DFT results

Phosphorus on the sulfur site in S2 Sc4 Zn1 (P2₁/m, No. 11) (1-in-8 replacement) was studied in HSE06 hybrid DFT (remark: doubtful: it includes the strain energy of another functional's geometry), where its substitutional energy equals 0.78 eV.
Within r2SCAN meta-GGA, Nb substituting for V (site 1 of 2) in CaV3Sb4 (Fmmm) (1 in 12) (remark: doubtful: the cell, or its vacuum, may be too small for this result) is found to have a ⟨d⟩ from the doped site to its 10 NNs of 2.832 Å.